Relaxed structures from a DFT study of these cases:
- an O vacancy with added 2 H near the interface of Al2O3 on Ge(001)
- an O vacancy near the interface of Al2O3 on Ge(001)

They can include metastable forms and reference structures, such as a clean host or a free molecule. Learned potentials proposed many of the starting structures, and made any amorphous part.

A periodic cell (Al52Ge96H6O89), relaxed in r2SCAN:
243
Lattice="11.3521 0 0 0 11.3521 0 0.9681 0.4424 29.8057" pbc="T T T"
O 8.518 8.748 0.075
Ge 5.026 10.566 0.421
Ge 2.058 1.955 0.51
Ge 4.398 4.229 0.475
Ge 7.479 1.415 0.693
Ge 10.589 4.87 0.728
Ge 1.069 6.533 0.812
Ge 7.46 7.442 0.833
Ge 9.875 9.706 0.877
Ge 3.353 0.311 1.88
Ge 5.974 2.928 1.909
Ge 0.292 3.023 1.907
Ge 3.076 5.733 1.947
Ge 5.83 8.793 1.979
Ge 8.847 5.846 2.098
Ge 0.237 8.463 2.067
Ge 8.768 0.054 2.192
Ge 1.756 10.107 3.207
Ge 4.468 7.241 3.327
Ge 10.285 1.539 3.379
Ge 7.34 4.396 3.362
Ge 4.636 1.586 3.49
Ge 1.761 4.293 3.451
Ge 7.335 9.989 3.541
Ge 10.19 7.22 3.618
Ge 0.363 0.115 4.761
Ge 8.803 2.957 4.771
Ge 5.933 5.836 4.771
Ge 3.082 8.667 4.753
Ge 5.982 0.12 4.902
Ge 3.162 2.934 4.891
Ge 0.318 5.732 4.86
Ge 8.772 8.633 4.967
Ge 10.224 4.336 6.239
Ge 4.56 4.409 6.248
Ge 1.703 7.224 6.232
Ge 4.519 10.035 6.228
Ge 10.257 10.088 6.245
Ge 1.738 1.495 6.258
Ge 7.421 1.548 6.268
Ge 7.347 7.18 6.287
Ge 0.292 2.918 7.644
Ge 8.803 5.753 7.648
Ge 8.844 0.135 7.685
Ge 5.977 2.971 7.661
Ge 3.135 5.814 7.663
Ge 0.279 8.624 7.659
Ge 5.935 8.63 7.657
Ge 3.14 11.437 7.67
Ge 4.559 1.518 9.08
Ge 10.249 1.547 9.107
Ge 1.723 4.337 9.061
Ge 7.403 4.365 9.083
Ge 4.544 7.228 9.086
Ge 10.212 7.171 9.076
Ge 1.71 10.038 9.062
Ge 7.38 10.041 9.068
Ge 3.125 2.909 10.513
Ge 8.809 2.952 10.501
Ge 11.651 5.737 10.485
Ge 5.983 5.804 10.457
Ge 3.113 8.638 10.476
Ge 8.771 8.583 10.482
Ge 0.343 11.481 10.478
Ge 5.991 11.474 10.513
Ge 4.594 4.369 11.841
Ge 10.237 10.045 11.787
Ge 7.41 1.558 11.942
Ge 10.242 4.317 11.94
Ge 1.73 7.181 11.864
Ge 4.505 10.065 11.895
Ge 1.718 1.487 12.005
Ge 7.349 7.177 11.958
Ge 3.135 5.717 13.238
Ge 11.61 8.611 13.185
Ge 8.863 11.411 13.243
Ge 5.955 2.99 13.334
Ge 8.817 5.732 13.341
Ge 5.861 8.629 13.313
Ge 11.62 2.884 13.433
Ge 3.209 11.477 13.449
Ge 7.293 10.136 14.586
Ge 1.869 4.248 14.718
Ge 10.19 7.298 14.651
Ge 1.698 9.872 14.679
Ge 7.526 4.228 14.845
Ge 4.529 7.083 14.752
Ge 10.187 1.361 14.871
Ge 4.535 1.704 14.867
Ge 11.773 5.871 15.78
Ge 6.432 0.619 15.919
Ge 6.388 6.041 16.019
Ge 8.601 8.672 15.969
Ge 2.836 8.259 16.127
Ge 0.542 11.425 16.113
Ge 8.314 2.257 16.188
H 1.583 1.148 16.441
Ge 3.604 3.468 16.396
O 7.51 7.354 16.635
O 1.472 7.078 16.825
H 11.043 5.232 16.987
H 6.146 11.542 17.346
O 9.156 9.569 17.36
O 2.499 2.508 17.477
O 6.304 3.227 17.52
O 3.516 9.145 17.453
O 5.979 5.961 17.807
O 8.759 2.275 17.978
O 11.898 10.862 18.036
O 6.456 9.254 18.188
H 1.286 11.43 18.302
Al 6.642 7.489 18.535
Al 5.625 4.416 18.57
Al 1.009 6.704 18.568
Al 4.744 9.216 18.654
Al 1.709 3.273 18.761
O 1.843 5.12 18.786
Al 7.043 2.324 18.871
Al 8.41 9.434 18.964
O 11.342 3.124 19.076
O 5.777 1.228 19.235
O 10.741 6.204 19.329
O 1.329 8.218 19.305
O 8.173 7.658 19.378
Al 11.763 9.656 19.479
Al 9.822 2.227 19.556
O 5.067 7.737 19.57
O 4.457 4.717 19.813
O 10.106 9.181 19.829
O 4.425 10.401 19.927
O 6.79 3.88 19.962
O 7.728 10.628 20.08
O 8.131 1.808 20.23
Al 11.054 4.625 20.158
Al 6.03 11.244 20.219
O 2.488 3.104 20.334
Al 9.781 7.455 20.329
Al 2.785 4.961 20.356
O 10.288 0.715 20.571
O 9.633 3.768 20.695
O 1.376 10.716 20.672
O 3.019 6.565 21.136
Al 3.117 10.504 21.12
O 1.029 5.041 21.249
Al 5.629 4.429 21.258
Al 4.564 7.554 21.276
Al 8.545 0.33 21.352
Al 8.147 3.169 21.43
Al 11.628 0.457 21.674
O 5.663 6.157 21.681
O 11.154 7.425 21.714
O 8.769 6.971 21.808
Al 2.72 2.429 21.947
Al 1.404 6.67 21.904
O 3.434 0.678 22.049
O 3.503 9.012 22.022
O 6.233 11.501 21.996
O 4.518 3.34 22.129
O 6.24 8.525 22.12
O 0.959 1.914 22.345
Al 7.073 6.988 22.308
O 7.168 4.231 22.425
O 8.638 1.753 22.504
O 8.505 10.367 22.691
Al 4.9 0.608 23.09
Al 10.03 7.12 23.059
Al 6.758 9.889 23.124
O 11.276 10.895 23.158
O 2.545 3.269 23.564
O 1.681 6.736 23.578
Al 3.838 9.079 23.784
Al 4.265 3.479 23.893
O 5.099 10.385 23.89
O 7.391 6.455 23.974
Al 9.755 10.273 24.002
Al 0.858 2.7 24.085
Al 8.811 1.873 24.214
Al 7.093 4.599 24.168
O 10.363 5.796 24.225
O 9.984 8.468 24.181
O 4.819 1.84 24.336
O 10.265 2.894 24.41
O 4.427 7.604 24.384
O 7.349 2.779 24.637
O 5.284 4.796 24.571
Al 1.035 10.927 24.583
Al 12.109 5.939 24.72
O 2.571 10.028 24.652
O 7.138 9.137 24.842
O 9.007 11.625 24.978
O 1.294 1.244 25.079
O 0.823 4.255 25.198
Al 9.928 4.401 25.397
Al 7.641 7.486 25.39
Al 4.889 6.369 25.463
O 11.179 10.084 25.58
O 8.15 4.731 25.715
Al 10.707 8.264 25.949
Al 5.166 1.481 26.082
O 12.008 6.989 26.141
O 6.568 0.392 26.191
Al 6.419 9.988 26.287
Al 7.292 3.258 26.393
O 9.042 7.65 26.424
Al 3.238 10.153 26.38
O 3.712 0.585 26.47
O 6.333 6.906 26.48
O 2.753 3.11 26.645
O 3.756 5.892 26.731
Al 8.385 11.71 26.737
Al 2.118 1.452 26.793
O 5.626 3 26.845
O 8.467 2.161 27.018
Al 0.894 3.848 26.976
O 2.752 8.509 26.963
O 4.874 9.602 26.957
O 10.431 4.048 27.059
O 1.679 10.97 27.227
Al 2.131 6.838 27.277
O 7.921 9.977 27.324
Al 11.254 10.582 27.448
O 11.934 2.181 27.519
Al 3.462 4.35 27.615
O 9.983 11.759 27.564
O 10.714 8.915 27.661
Al 10.131 2.282 27.798
O 1.767 5.093 27.872
Al 8.981 8.68 27.965
Al 6.392 6.828 28.288
Al 3.871 8.61 28.441
O 6.241 5.185 28.865
O 7.995 7.462 28.901
H 5.556 10.518 28.874
O 2.616 1.358 28.964
O 2.534 7.333 28.975
Al 2.124 11.04 29
O 5.238 7.786 29.076
H 10.969 5.05 29.162
O 11.76 10.806 29.31
O 3.951 3.771 29.359
O 9.646 2.587 29.479
O 3.292 9.924 29.451
O 7.328 0.736 29.662

A periodic cell (Al52Ge96H6O89), relaxed in r2SCAN:
243
Lattice="11.3521 0 0 0 11.3521 0 0.9681 0.4424 29.8057" pbc="T T T"
O 8.519 8.748 0.078
Ge 5.028 10.564 0.425
Ge 2.062 1.956 0.512
Ge 4.402 4.228 0.474
Ge 7.484 1.413 0.697
Ge 10.592 4.867 0.731
Ge 1.071 6.53 0.812
Ge 7.462 7.441 0.834
Ge 9.878 9.706 0.878
Ge 3.355 0.31 1.883
Ge 5.976 2.927 1.909
Ge 0.296 3.021 1.911
Ge 3.08 5.731 1.947
Ge 5.833 8.79 1.982
Ge 8.85 5.844 2.099
Ge 0.24 8.461 2.067
Ge 8.772 0.051 2.196
Ge 1.76 10.104 3.209
Ge 4.471 7.238 3.329
Ge 10.29 1.536 3.383
Ge 7.344 4.394 3.363
Ge 4.641 1.584 3.491
Ge 1.766 4.292 3.453
Ge 7.339 9.986 3.544
Ge 10.193 7.218 3.618
Ge 0.367 0.11 4.766
Ge 8.807 2.954 4.774
Ge 5.937 5.832 4.774
Ge 3.086 8.664 4.755
Ge 5.985 0.117 4.904
Ge 3.167 2.932 4.894
Ge 0.322 5.729 4.861
Ge 8.776 8.63 4.969
Ge 10.229 4.332 6.24
Ge 1.706 7.219 6.234
Ge 4.523 10.032 6.229
Ge 10.259 10.083 6.25
Ge 1.745 1.49 6.26
Ge 7.425 1.545 6.27
Ge 4.565 4.406 6.254
Ge 7.352 7.176 6.289
Ge 0.297 2.912 7.643
Ge 8.845 0.13 7.689
Ge 5.982 2.966 7.666
Ge 8.808 5.748 7.65
Ge 3.138 5.811 7.668
Ge 0.281 8.617 7.662
Ge 5.94 8.627 7.657
Ge 3.147 11.433 7.674
Ge 4.569 1.51 9.087
Ge 10.254 1.542 9.107
Ge 1.727 4.328 9.063
Ge 7.409 4.361 9.086
Ge 4.548 7.228 9.088
Ge 10.217 7.163 9.082
Ge 1.712 10.033 9.061
Ge 7.382 10.035 9.074
Ge 3.127 2.897 10.516
Ge 8.818 2.949 10.503
Ge 11.655 5.723 10.488
Ge 5.988 5.802 10.456
Ge 3.117 8.64 10.478
Ge 8.774 8.577 10.485
Ge 0.342 11.47 10.478
Ge 5.999 11.469 10.529
Ge 4.601 4.361 11.833
Ge 10.239 10.037 11.793
Ge 1.735 7.173 11.855
Ge 4.5 10.067 11.909
Ge 1.717 1.474 12.004
Ge 7.438 1.548 11.952
Ge 10.246 4.308 11.953
Ge 7.351 7.172 11.96
Ge 3.151 5.719 13.226
Ge 11.613 8.595 13.177
Ge 5.98 2.996 13.322
Ge 8.815 5.725 13.349
Ge 5.859 8.621 13.312
Ge 8.892 11.409 13.271
Ge 11.603 2.843 13.437
Ge 3.175 11.454 13.468
Ge 10.183 7.302 14.65
Ge 7.283 10.142 14.577
Ge 1.831 4.26 14.675
Ge 1.661 9.85 14.7
Ge 4.555 1.692 14.833
Ge 4.542 7.071 14.76
Ge 10.258 1.301 14.934
Ge 7.539 4.216 14.863
Ge 11.755 5.868 15.786
Ge 6.442 0.626 15.927
Ge 6.406 6.04 16.035
Ge 8.586 8.683 15.96
Ge 2.827 8.236 16.109
H 1.667 0.939 16.221
Ge 8.36 2.233 16.176
Ge 3.702 3.602 16.21
Ge 11.846 11.259 16.307
O 7.526 7.354 16.632
O 1.468 7.052 16.822
H 11.031 5.195 16.976
H 2.202 1.766 17.06
O 9.122 9.599 17.335
O 3.496 9.117 17.437
H 6.131 11.556 17.35
O 2.559 2.585 17.489
O 6.249 3.248 17.544
O 5.996 5.987 17.824
O 8.744 2.293 17.976
O 11.765 10.854 18.005
O 6.406 9.269 18.154
Al 6.648 7.535 18.54
Al 5.666 4.458 18.615
Al 1.025 6.726 18.58
Al 4.711 9.207 18.647
Al 1.686 3.309 18.811
O 1.873 5.124 18.775
Al 7.026 2.323 18.863
Al 8.488 9.457 18.976
O 11.329 3.146 19.066
O 5.774 1.21 19.221
O 10.752 6.216 19.327
O 1.334 8.245 19.293
O 8.188 7.693 19.372
Al 11.793 9.736 19.368
Al 9.815 2.219 19.558
O 5.071 7.744 19.582
O 4.466 4.727 19.827
O 10.142 9.197 19.821
O 4.411 10.396 19.919
O 6.8 3.888 19.983
O 7.736 10.625 20.07
O 8.119 1.812 20.223
Al 11.029 4.646 20.17
Al 6.028 11.217 20.198
O 2.502 3.108 20.336
Al 9.807 7.487 20.332
Al 2.8 4.978 20.368
O 10.271 0.731 20.588
O 9.627 3.767 20.7
O 1.371 10.717 20.683
O 3.022 6.578 21.141
Al 3.099 10.508 21.107
O 1.035 5.05 21.231
Al 5.631 4.438 21.282
Al 4.57 7.572 21.286
Al 8.533 0.336 21.352
Al 8.133 3.172 21.426
Al 11.629 0.444 21.662
O 5.662 6.165 21.694
O 11.153 7.419 21.724
O 8.77 6.984 21.801
Al 1.407 6.68 21.905
O 3.436 0.682 22.045
Al 2.716 2.421 21.953
O 3.507 9.023 22.025
O 6.231 11.493 21.98
O 4.512 3.348 22.134
O 6.238 8.53 22.125
O 0.956 1.911 22.34
Al 7.077 6.995 22.31
O 7.166 4.235 22.435
O 8.608 1.759 22.504
O 8.5 10.372 22.692
Al 4.903 0.611 23.078
Al 10.022 7.12 23.062
Al 6.757 9.894 23.125
O 11.268 10.901 23.162
O 2.539 3.268 23.566
O 1.688 6.721 23.579
Al 3.841 9.091 23.783
Al 4.259 3.481 23.898
O 5.104 10.395 23.893
O 7.399 6.459 23.975
Al 9.752 10.277 24
Al 0.85 2.695 24.081
Al 8.802 1.874 24.211
Al 7.092 4.603 24.178
O 10.36 5.796 24.226
O 9.98 8.471 24.183
O 4.821 1.841 24.331
O 10.258 2.893 24.407
O 4.428 7.615 24.388
O 7.345 2.782 24.648
O 5.281 4.802 24.573
Al 1.032 10.927 24.579
Al 12.106 5.937 24.721
O 2.571 10.032 24.654
O 7.137 9.141 24.845
O 9.003 11.629 24.98
O 1.289 1.244 25.079
O 12.166 4.252 25.198
Al 9.928 4.399 25.399
Al 7.642 7.492 25.391
Al 4.886 6.376 25.463
O 11.181 10.084 25.583
O 8.15 4.733 25.722
Al 10.707 8.267 25.95
Al 5.165 1.483 26.077
O 12.007 6.989 26.141
O 6.567 0.396 26.195
Al 6.417 9.991 26.288
Al 7.29 3.26 26.401
O 9.042 7.652 26.427
Al 3.236 10.155 26.381
O 3.711 0.587 26.467
O 6.332 6.909 26.481
O 2.752 3.11 26.64
O 3.757 5.893 26.731
Al 8.384 11.712 26.739
Al 2.116 1.452 26.787
O 5.62 3.003 26.846
O 8.462 2.163 27.032
Al 0.894 3.847 26.976
O 2.751 8.51 26.965
O 4.873 9.605 26.962
O 10.43 4.044 27.062
O 1.681 10.971 27.229
Al 2.131 6.838 27.277
O 7.92 9.98 27.327
Al 11.255 10.584 27.447
O 11.936 2.18 27.522
O 9.984 0.408 27.564
Al 3.466 4.348 27.611
O 10.714 8.916 27.664
Al 10.132 2.281 27.801
O 1.769 5.092 27.871
Al 8.981 8.683 27.965
Al 6.392 6.829 28.288
Al 3.872 8.612 28.442
O 6.245 5.185 28.866
O 7.995 7.464 28.903
H 5.558 10.515 28.878
O 2.619 1.359 28.968
O 2.534 7.333 28.976
Al 2.126 11.041 29.001
O 5.237 7.785 29.078
H 10.972 5.044 29.165
O 11.761 10.808 29.312
O 3.954 3.771 29.359
O 9.654 2.583 29.485
O 3.291 9.924 29.456
O 7.332 0.733 29.669

A periodic cell (Al52Ge96H6O89), relaxed in r2SCAN:
243
Lattice="11.3521 0 0 0 11.3521 0 0.9681 0.4424 29.8057" pbc="T T T"
O 8.517 8.744 0.077
Ge 5.021 10.566 0.418
Ge 2.057 1.954 0.511
Ge 4.397 4.226 0.474
Ge 7.479 1.413 0.692
Ge 10.585 4.871 0.722
Ge 1.068 6.53 0.81
Ge 7.457 7.44 0.833
Ge 9.875 9.704 0.876
Ge 3.351 0.31 1.88
Ge 5.973 2.928 1.906
Ge 0.287 3.023 1.901
Ge 3.075 5.73 1.945
Ge 5.825 8.792 1.974
Ge 8.845 5.844 2.095
Ge 0.236 8.461 2.065
Ge 8.767 0.052 2.191
Ge 1.755 10.107 3.205
Ge 4.464 7.241 3.323
Ge 10.284 1.539 3.375
Ge 1.754 4.291 3.445
Ge 7.338 4.396 3.36
Ge 4.636 1.585 3.487
Ge 7.331 9.987 3.536
Ge 10.187 7.219 3.614
Ge 0.362 0.116 4.759
Ge 8.8 2.957 4.768
Ge 5.93 5.838 4.768
Ge 3.08 8.668 4.75
Ge 5.98 0.118 4.897
Ge 3.157 2.932 4.883
Ge 0.315 5.731 4.855
Ge 8.768 8.632 4.961
Ge 10.22 4.337 6.235
Ge 4.549 4.411 6.238
Ge 1.698 7.224 6.225
Ge 4.52 10.034 6.224
Ge 10.251 10.088 6.237
Ge 1.74 1.494 6.258
Ge 7.417 1.548 6.262
Ge 7.345 7.182 6.284
Ge 0.294 2.923 7.637
Ge 5.962 2.97 7.644
Ge 8.801 5.754 7.645
Ge 8.839 0.134 7.679
Ge 3.129 5.818 7.657
Ge 0.271 8.623 7.65
Ge 5.934 8.631 7.656
Ge 3.144 11.434 7.67
Ge 4.561 1.517 9.081
Ge 10.252 1.547 9.091
Ge 1.716 4.347 9.06
Ge 7.38 4.367 9.058
Ge 4.537 7.23 9.083
Ge 10.208 7.176 9.077
Ge 1.707 10.03 9.05
Ge 7.377 10.043 9.067
Ge 3.115 2.909 10.504
Ge 8.783 2.948 10.456
Ge 11.649 5.75 10.493
Ge 5.973 5.802 10.451
Ge 3.107 8.639 10.477
Ge 8.765 8.585 10.484
Ge 0.342 11.474 10.46
Ge 5.998 11.477 10.521
Ge 4.602 4.343 11.834
Ge 10.247 10.042 11.779
Ge 7.443 1.554 11.94
Ge 10.183 4.327 11.889
Ge 1.734 7.189 11.889
Ge 4.489 10.08 11.893
Ge 1.711 1.483 11.988
Ge 7.329 7.181 11.953
Ge 3.189 5.729 13.244
Ge 11.628 8.651 13.208
Ge 11.488 2.82 13.335
Ge 5.98 2.976 13.319
Ge 8.8 5.748 13.34
Ge 5.835 8.627 13.305
Ge 8.911 11.421 13.256
Ge 3.185 11.473 13.46
Ge 1.587 4.385 14.483
Ge 7.303 10.132 14.534
Ge 10.149 7.358 14.635
Ge 1.654 9.949 14.741
Ge 4.587 1.662 14.839
Ge 7.525 4.23 14.846
Ge 4.523 7.096 14.796
Ge 10.293 1.28 14.946
H 2.226 3.496 15.542
Ge 11.653 5.923 15.805
Ge 6.474 0.583 15.887
Ge 6.385 6.055 16.042
Ge 8.566 8.706 15.961
Ge 8.369 2.22 16.129
Ge 2.774 8.261 16.108
Ge 0.652 11.434 16.395
H 1.676 1.213 16.57
Ge 4.139 3.449 16.572
O 7.513 7.376 16.627
O 1.431 7.042 16.824
H 10.977 5.178 16.969
O 9.093 9.624 17.334
H 6.19 11.524 17.319
O 3.422 9.098 17.467
O 2.868 2.66 17.578
O 5.878 3.224 17.61
O 6.045 6.004 17.853
O 8.625 2.385 17.954
O 11.716 10.796 17.995
O 6.318 9.282 18.132
Al 6.653 7.586 18.54
Al 1.037 6.728 18.597
Al 5.616 4.556 18.706
Al 4.65 9.177 18.661
Al 1.791 3.25 18.75
O 1.829 5.12 18.824
Al 6.952 2.33 18.883
O 11.383 3.099 19.011
Al 8.582 9.467 19.001
O 5.784 1.14 19.198
O 10.761 6.215 19.324
O 1.369 8.236 19.321
O 8.199 7.725 19.368
Al 11.829 9.727 19.374
Al 9.818 2.231 19.522
O 5.063 7.725 19.601
O 10.185 9.179 19.835
O 6.776 3.907 19.939
O 4.431 4.759 19.912
O 4.394 10.371 19.936
Al 11.104 4.616 20.108
O 7.764 10.614 20.057
O 8.108 1.835 20.217
Al 6.037 11.148 20.173
Al 9.822 7.467 20.341
O 2.479 3.113 20.372
Al 2.745 4.966 20.415
O 10.262 0.738 20.567
O 9.666 3.764 20.645
O 1.372 10.719 20.691
Al 3.095 10.499 21.126
O 3.005 6.574 21.175
Al 8.521 0.342 21.344
Al 5.636 4.424 21.318
O 1.014 5.052 21.275
Al 4.556 7.55 21.303
Al 8.204 3.168 21.438
Al 11.616 0.446 21.653
O 5.663 6.154 21.728
O 11.147 7.428 21.736
O 8.77 6.968 21.796
Al 1.394 6.689 21.929
Al 2.715 2.398 21.961
O 3.505 9.013 22.041
O 6.25 11.483 21.956
O 3.439 0.67 22.056
O 6.249 8.529 22.12
O 4.558 3.292 22.154
Al 7.082 6.997 22.313
O 0.954 1.898 22.355
O 7.202 4.227 22.413
O 8.651 1.757 22.503
O 8.505 10.373 22.688
Al 4.924 0.613 23.062
Al 10.016 7.111 23.067
Al 6.766 9.889 23.122
O 11.268 10.895 23.157
O 2.553 3.261 23.565
O 1.677 6.746 23.602
Al 3.852 9.09 23.79
Al 4.273 3.456 23.908
O 5.119 10.395 23.882
O 7.414 6.451 23.973
Al 9.755 10.269 23.995
Al 0.859 2.691 24.082
Al 8.816 1.865 24.216
Al 7.106 4.596 24.166
O 10.358 5.789 24.233
O 9.971 8.463 24.187
O 4.828 1.818 24.343
O 10.265 2.89 24.414
O 4.441 7.61 24.387
O 7.353 2.775 24.63
O 5.294 4.79 24.564
Al 1.037 10.922 24.572
Al 12.104 5.934 24.729
O 2.579 10.031 24.657
O 7.142 9.132 24.844
O 9.007 11.618 24.98
O 1.295 1.238 25.082
O 0.824 4.248 25.198
Al 9.929 4.394 25.403
Al 7.649 7.484 25.392
Al 4.893 6.366 25.459
O 11.188 10.077 25.58
O 8.151 4.722 25.718
Al 10.708 8.261 25.952
Al 5.167 1.466 26.085
O 12.002 6.98 26.154
O 6.572 11.737 26.2
Al 6.422 9.98 26.287
Al 7.291 3.249 26.388
O 9.046 7.642 26.432
Al 3.235 10.149 26.383
O 3.714 0.578 26.483
O 6.338 6.899 26.478
O 2.756 3.103 26.643
O 3.76 5.885 26.726
Al 8.387 11.702 26.738
Al 2.118 1.445 26.791
O 5.625 2.992 26.841
O 8.47 2.156 27.015
Al 0.898 3.842 26.976
O 2.751 8.503 26.965
O 4.875 9.594 26.956
O 10.434 4.042 27.063
O 1.681 10.965 27.232
Al 2.132 6.832 27.277
O 7.923 9.97 27.328
Al 11.257 10.579 27.444
O 11.937 2.175 27.522
Al 3.467 4.343 27.61
O 9.986 11.755 27.565
O 10.715 8.914 27.664
Al 10.133 2.277 27.797
O 1.773 5.085 27.873
Al 8.983 8.675 27.967
Al 6.394 6.823 28.286
Al 3.873 8.604 28.44
O 6.239 5.18 28.863
O 7.996 7.456 28.903
H 5.552 10.521 28.869
O 2.617 1.354 28.97
O 2.538 7.326 28.975
Al 2.126 11.035 29.002
O 5.241 7.782 29.076
H 10.965 5.053 29.155
O 11.761 10.804 29.312
O 3.953 3.765 29.359
O 9.645 2.585 29.477
O 3.293 9.918 29.453
O 7.325 0.736 29.664
